Simulation summary

Crystal, System, Theory, Remark, Result
"MeSH adsorbed on Ir(111), with a quarter layer of O in fcc hollows (2×2)", "coverage 0.98 per nm², intact", r2SCAN+rVV10, -, sum of the net atomic Bader charges over the adsorbate 0.29 e; change in work function on adsorption (ΔΦ) -1.00 eV
adsorbate-free Ru(0001), "surface Ru atom (bonded to H and 9 Ru, and to C and Si of the adsorbate; level with the adsorbate-free surface's top heavy atom) beside reacted SiMe2Cl2 (split into C2H6ClSi (on Ru) and Cl (on Ru)), surface coverage 0.99 nm⁻²", r2SCAN+rVV10, other products may be lower, d_Ru-H 2.04 Å; minimum Ru–Ru bond length 2.60 Å; Ru-Ru bond length (max) 2.76 Å; substrate–adsorbate bond distance d(Ru–C) 2.60 Å; substrate–adsorbate bond distance d(Ru–Si) 2.82 Å
amorphous Si3N4 surface with 4.3 NH2 and 4.3 NH groups per nm², "O atom (in CH3O3S; bonded to S; one of 2 alike) of reacted MeSO3H (split into CH3O3S (on Si) and H (on N)), surface coverage 0.86 nm⁻²", PBEsol ΔSCF on r2SCAN+rVV10 geometries, "its lab check passed, but had no case like this; one small patch, and a learned potential made the glass; the surface is metastable, as it has a lower form; other products may be lower", BE(O 1s) relative to E_vac of the surface prior to adsorption (single-line experimental calibration) 536.69 eV
one Pb atom on a free-standing pristine TaS2 monolayer with the trigonal prismatic 1H structure, transition-state structure for through-plane migration across the sheet, rev-vdW-DF2, -, magnitude of z relative to the sheet midplane 0.84 Å; Bader charge of Pb 0.67 e; atomic moment of lead by Hirshfeld analysis 0.00 μB; total spin magnetic moment 0 μB; d_min(Pb–S) 2.40 Å; d_min(Pb–Ta) 2.69 Å